DFT results

When the isolated neutral Si–Sr diatomic system (different orbitals for different spins, lowest state found) is calculated with scalar-relativistic r2SCAN, the 2M_S at R = 0.2 Å is 2, the 2M_S at R = 0.25 Å is 2, the 2M_S at R = 0.3 Å is 2, the 2M_S at R = 0.35 Å is 2, the 2M_S at R = 0.4 Å is 2 and the 2M_S at R = 0.45 Å is 2.
We ran r2SCAN+rVV10//rev-vdW-DF2 on cleavage of nitrogen from surface-bound CCN, with C2 and N both staying adsorbed, on Al3Ta(110) terminated by aluminum (remark: not checked against measurements) and found that its ΔE_rxn (species adsorbed separately) is 0.44 eV.
We ran HSE06 (partly with r2SCAN force constants) + T-matrix and Boltzmann transport on Li at a substitutional site in diamond-cubic Ge (q = -3, Li relaxed into a vacancy–Li_i-like complex, phonon–electron scattering omitted, n_def = 1 × 10^20 cm^-3) (remark: the same calculation in r2SCAN missed its lab check on dopants that give free carriers; rough, as its electronic state depends on the k-points; rough, as an atom is too loosely held to be harmonic) and found that its κ_L at 200 K is 31.9 W/(m K), its κ_L at 400 K is 20.4 W/(m K) and its κ_L at 600 K is 15.5 W/(m K).
We ran ωB97X-D3(BJ) on the gas-phase reaction MoOF4 + Si(NH2)3 → MoF4 + Si(O)(NH2)3 (second reactant: a molecular model of a K centre, which is a threefold Si with an unpaired electron; surface modeled: silicon nitride) (remark: the pair has a much lower bound form, so the molecule may stay on the site instead) and found that its ΔS_r(T = 298 K, P = 1 bar) is 29.9 J/(mol K) and its ZPE contribution to the enthalpy of reaction is -4.4 kJ mol⁻¹.
When the etch step CHF3(g) → CHF2 (on 1 Cu) + F (on 3 Cu) (CHF3 breaking its C-F bond) on clean Cu(111) surface (0.88 nm² supercell) is calculated with rev-vdW-DF2//r2SCAN+rVV10 (remark: not checked against measurements), the energy barrier from the adsorbed state is 1.73 eV, the transition-state energy relative to the separated reactants is 1.60 eV, the activation barrier in the reverse direction is 1.14 eV and the largest cumulative energy rise between any state and a later one on the reaction pathway is 1.73 eV.
When the band of the Si-H stretch of SiH bonded to four Si (one mode per cell) at the reacting site after the step BH3(g) → BH2* + H* (at an adatom and the nearest rest atom (bare Si and bare Si)) on clean Si(111)-2×2 with adatoms (1.5 nm² surface cell) is calculated with rev-vdW-DF2 (remark: not checked against measurements; the product may have lower forms), the IR intensity per cell from the dynamic dipole normal to the surface is 58 km/mol.
When acetic acid adsorbed on native-oxide model for ruthenium consisting of a disordered RuO2 layer on Ru(0001) with 3.8 OH per square nanometre (surface cell area 1.57 nm²) is calculated with r2SCAN+rVV10 (remark: not checked against measurements; one patch of a glass that a learned potential made), the adsorption energy for molecular (undissociated) adsorption, negative if favorable is -1.51 eV.
We ran HSE06 on a Ni interstitial defect in zinc blende Si0.5Ge0.5 [#216] (ordered alloy, at the energy minimum of the migration path) (remark: not checked against measurements) and found that its defect relaxation volume for q = 0 is 5.4 Å^3.
We ran PBEsol ΔSCF on r2SCAN+rVV10 geometries on a C atom (bonded to H, 2 C and Sc; C-C 1.41 Å, C-Sc 2.67 Å; one of 6 alike) of gaseous tris(methylcyclopentadienyl)scandium (Sc(MeCp)3) (single molecule in vacuum) (remark: its lab check passed, but lacked some of these elements) and found that its C 1s CEBE (vs. vacuum, calibrated to one measured line) is 289.31 eV and its C 1s CLS relative to C coordinated to 4 H in an isolated CH4 molecule is -1.53 eV.
We ran DD-RSH-CAM on Ir on Zr's site in monoclinic ZrO2 [P21/c] (remark: the carriers may be the host's own; a charge may not be stable; a further charge may be stable) and found that its most positive stable charge state is 3 e.
When a Ga atom (neighbours O at 1.81, 1.82 and 1.84 Å; H at 1.56 Å; nearest metal Ga at 2.81 Å; 1.56 Å from the defect) at an O vacancy holding two H (charge +2; as one H on metal and a hydroxyl; the missing O was bonded to 3 Ga; nearest metals Ga at 1.8 Å, Ga at 1.9 Å, Ga at 2.2 Å, Ga at 3.4 Å and Ga at 3.7 Å) in amorphous Ga-Zn mixed oxide with a molar Ga-to-Zn ratio of 5:1 is calculated with r2SCAN ΔSCF (remark: not checked against measurements; a learned potential made the glass; without the cell's charged background, about 0.2 eV higher per unit of positive charge), the Ga 2p core-level binding energy shift relative to the Ga average in the defect-free film is 0.46 eV.
When the reaction 3/4 [Al(N(CH3)2)3]2(g) + IrCl(CO)3(g) → IrAl(s) + 1/2 Al(N(CH3)2)Cl2(g) + 4 CH3NCH2(g) + 3 CO(g) + 2 H2(g) is calculated with r2SCAN+rVV10//rev-vdW-DF2 (remark: this method missed its lab check, putting depositions too far uphill), the electronic reaction energy ΔE_r is 6.76 eV, the ΔG at 200 °C with each gas at 1 bar is 0.27 eV, the ΔG at 300 °C with each gas at 1 bar is -0.89 eV and the ΔG at 400 °C with each gas at 1 bar is -2.05 eV.
We ran transition-state theory with Eckart tunneling on CCSD(T)//ωB97X-D3(BJ) on the gas-phase addition WOF4 + SiH4 → WH(SiH3O)F4 (remark: not checked against measurements; may be far slower at low pressure; its basis overbinds saddles with such heavy atoms, so the barrier is probably too low) and found that its log10 k_HPL at 100 °C (k in cm³/molecule/s) is -29.5, its log10 k_HPL at 200 °C (k in cm³/molecule/s) is -26.0, its log10 k_HPL at 300 °C (k in cm³/molecule/s) is -23.6 and its log10 k_HPL at 400 °C (k in cm³/molecule/s) is -22.0.
We ran PBEsol on In hopping between interstitial positions in 3C-SiC (path: the lowest for long-range travel, charge +3) (remark: not checked against measurements) and found that its migration energy ΔE_m is 3.29 eV, its pressure derivative of the migration barrier, dE_m/dP is 2.3 Å^3, its minimum ∂E_m/∂ε_biax over orientations, (001) plane, tensile strain positive is -126 meV/%, its biaxial strain sensitivity of the activation energy for migration, (001) plane, tension positive, signed maximum over orientations is 1 meV/%, its (∂E_m/∂ε)_min over orientations, uniaxial stress along [110], tension positive is -164 meV/% and its highest change in migration barrier per unit tensile strain over all orientations, uniaxial stress along [110] is 76 meV/%.
We ran BEEF-vdW on rev-vdW-DF2 geometries on an ordered monolayer of the sulfonic acid C6H6O3S (R-SO3H → RSO3* + H*, R = phenyl, H* on a surface anion) on bare Cu2O(111) (3.23 molecules per nm², 1 per cell) (remark: not checked against measurements; a non-stoichiometric surface may be more stable; includes a rearrangement of the surface) and found that its SAM formation energy per molecule vs the unfunctionalized surface and gas-phase precursor (negative if exothermic) is -2.11 eV.
When an In atom (neighbours O at 2.10, 2.12, 2.14 and 2.14 Å; nearest metal In at 3.13 Å; 2.18 Å from the defect) with the most spin in its sphere at an O vacancy (charge +1; the missing O was bonded to 2 In, 1 Ga and 1 Zn; nearest metals Ga at 1.9 Å, Zn at 2.0 Å, In at 2.2 Å, In at 2.3 Å and Ga at 3.7 Å) in InGaZnO4 (amorphous, quench rate = 270 K/ps) is calculated with r2SCAN (remark: a learned potential made the glass; it may ionize in a larger cell; this form is never the stable one in HSE06), the s-channel spin population in the atom's projector augmented-wave sphere is 0.047 electrons, the n_p↑ − n_p↓ within the atomic PAW sphere is 0.018 electrons and the d contribution to the atomic spin moment inside the PAW sphere is 0.004 electrons.
When In-site Hf complexed with added H near the boundary between amorphous Al2O3 and the (001) face of bixbyite In2O3 (3.7 Å from interface 1, on the bixbyite In2O3 side) is calculated with r2SCAN (remark: one site in one model; not checked against measurements), the H binding energy E_b (vs. free atom, E_F at the bixbyite In2O3 VBM, positive = bound) is 3.78 eV, the H binding energy E_b (free-atom reference, positive if bound, E_F at bixbyite In2O3 midgap) is 2.95 eV and the energy released on binding a free H atom with the Fermi level at the bottom of the conduction band of bixbyite In2O3 is 2.11 eV.
We ran r2SCAN on wurtzite ZnO with Ca on 8.33% of the cation sites ((0001) film at -1% biaxial strain, one quasi-random Zn44Ca4O48 cell) (remark: not checked against measurements) and found that its kt² is 8.4 %.
When a surface Si atom (bonded to Si and 4 Ti, and to O and Mo of the adsorbate; 0.1 Å below the adsorbate-free surface's top heavy atom) beside intact adsorbed MoO2Cl2 on clean (001)-oriented C54 TiSi2 surface (surface coverage 0.64 nm⁻²) is calculated with r2SCAN on r2SCAN+rVV10 geometries (remark: the thin slab distorts; the surface is metastable, as it has a lower form; partly dissociated, with a bond stretched by over 18%; at best metastable, as a reacted form is lower), the atoms-in-molecules (AIM) charge on Si in the ground state is 0.45 e and the Bader charge of Si with the core hole (hole charge included) is -0.23 e.
We ran a collision-limit estimate on r2SCAN-D4//PBE0-D3(BJ) on the gas-phase reaction Zr(nPr)Cl3 → ZrCl3 + nPr (remark: not checked against measurements) and found that its log10(k∞,max/s⁻¹) at 200 °C is -9.7, its log10(k∞,max/s⁻¹) at 300 °C is -4.7 and its log10(k∞,max/s⁻¹) at 400 °C is -1.2.
We ran PBEsol in Quantum ESPRESSO on r2SCAN+rVV10 geometries on a shorted capacitor of polar (Pca21) ZrO2 (001) between N-ended WN(0001) electrodes (8 cation planes thick, NiAs-type WN strained to fit the film, abrupt single-domain model, polarization counted from cubic fluorite) (remark: not checked against measurements; the electrode is strained by up to 6.8%; an electrode reconstructed) and found that its out-of-plane internal field E_int in the film (positive if parallel to the polarization) is 8.9 MV/cm.
When Ru_4 supported on α-cristobalite SiO2(101) at a surface NH2 coverage of 4.9 nm⁻² (lowest-lying isomer found, unreacted with the support) is calculated with HSE06+D3(BJ)//r2SCAN+rVV10 (remark: the same calculation in r2SCAN+rVV10 missed its lab check; may include a change of the surface itself; an atom lies within the surface; includes the cost of raising sunken adatoms to the surface; the program warned about an electronic state; the surface is metastable, as it has a lower form; the flat form isn't level), the per-atom dissociation energy of the supported cluster into isolated adatoms is 1.08 eV.
When interstitial O in non-crystalline In-Zn oxide of metal ratio In:Zn = 1:1 (at a site where it rests at charge 0 as a peroxide ion, with O bonded to Zn at 1.94 Å, In at 2.22 Å, Zn at 2.38 Å, and O bonded to Zn at 1.95 Å, In at 2.28 Å, Zn at 2.47 Å, Fermi level at the conduction band minimum, against ½O2) is calculated with HSE06 (remark: a learned potential made the glass; not checked against measurements, and a related check on crystals missed; a single hole may be bound too weakly; one site in one model), the energy of formation for charge state -1 is 1.03 eV.
When vacancy-mediated Al diffusion in Ta [#229] (occupying the Ta lattice site, associated with a missing Ta atom) is calculated with PBEsol on r2SCAN geometries (remark: the same calculation in r2SCAN missed its lab check on differences between solutes), the diffusion activation energy at the equilibrium vacancy concentration is 3.76 eV and the activation energy for diffusion with a frozen-in vacancy concentration is 0.48 eV.
When wurtzite Al0.67Sc0.33N with Hf on 2.08% of the cation sites and C on 2.08% of the anion sites (stress-free, one quasi-random Al31Sc16HfCN47 cell) is calculated with r2SCAN+rVV10, the average Born effective charge of N perpendicular to the c axis is -2.79 e, the average Born effective charge of N along the c axis is -2.96 e, the average Born effective charge of C perpendicular to the c axis is -2.51 e and the average Born effective charge of C along the c axis is -3.39 e.
We ran DD-PBE0 on HSE06 geometries on C on O's site in α-Al2O3 [R-3c] (charge -1, spin 1/2, about C2 symmetry, nucleus: O with 4 Al at 1.80 to 2.09 Å, 2.64 Å from the atom with the most spin, mean of 2 alike) (remark: the sign means little, as η is near 1) and found that its ¹⁷O C_Q is -1.97 MHz.
We ran PBEsol + Landauer transport on O_i at the asymmetric 64° GB (8 -9 1 12)/(3 2 -5 -18), hcp Ru (site ranked 82 of 159 by stability with a machine-learned interatomic potential (1 = most stable), 0.8 solute atoms/nm²) (remark: the same calculation in r2SCAN missed its lab check on pure metals' clean boundaries) and found that its solute contribution to the specific grain boundary resistance is 0.024 fΩ m², its Sharvin-corrected specific resistance is 0.716 fΩ m², its electron reflection coefficient R (mean), (8 -9 1 12) side incidence is 54.2 %, its electron reflection coefficient R (mean), (3 2 -5 -18) side incidence is 56.0 % and its area-normalized Landauer conductance is 0.7704 ×10¹⁵ S/m².
We ran r2SCAN on r2SCAN+rVV10 geometries on a surface Co atom (bonded to 7 Si, and to Si of the adsorbate; 0.4 Å below the adsorbate-free surface's top heavy atom) beside reacted SiMeCl3 (split into CH3Cl2Si (on Co and Si) and Cl (on Co and Si)) on (111)-oriented CoSi2 with a bare surface ending in the atomic planes Si, Co, Si (surface coverage 0.91 nm⁻²) (remark: other products may be lower) and found that its atoms-in-molecules (AIM) charge on Co in the ground state is -1.11 e and its Bader charge of Co with the core hole (hole charge included) is -0.81 e.
We ran PBE0-D3(BJ)/SMD//B3LYP-D4 with 12 explicit outer waters on the aqueous-phase conversion of [Al(H2O)6]³⁺ to [Al(HCO3)(OH)(H2O)4]⁺ by uptake of CO3²⁻ and loss of H2O (ligand, in any protonation state: carbonate) (remark: the same calculation in ωB97M-V/SMD missed its lab check; the method's mean absolute error on like measurements is 2.2 log units) and found that its base-10 logarithm of the binding constant K at 25 °C is 10.0.
When an O atom (bonded to 4 In; 3.65 Å from the defect) at an O vacancy (charge +2; the missing O was bonded to 3 In; nearest metals In at 2.0 Å, In at 2.3 Å, In at 2.7 Å, In at 3.2 Å and In at 3.3 Å) in amorphous In-Zn oxide (In:Zn = 5:1) is calculated with HSE06 on r2SCAN geometries (remark: such values missed their lab check; a learned potential made the glass), the ¹⁷O C_Q is 2.31 MHz.
When the gas-phase ion-pair formation e⁻ + SeCl(NMe2) → Se(NMe2)⁺ + Cl⁻ + e⁻ is calculated with ωB97M-V//ωB97X-D3(BJ) (remark: not checked against measurements), the thermochemical onset at 0 K is 6.72 eV.
When a V_O defect in a TiN(111)–orthorhombic Hf0.5Zr0.5O2–TiN(111) capacitor with 5.6×10¹⁴ cm⁻² of excess oxygen (interface #2, 1.3 Å from the electrode's outermost atomic layer, first shell of 3 Ti and 1 Zr, 6.3×10¹³/cm²) is calculated with LAK (remark: one site in one model; the oxide holds a little charge at the Fermi level; only its sign was checked against measurements), the electron Schottky barrier shift (positive if the effective work function rises) is 0.02 eV.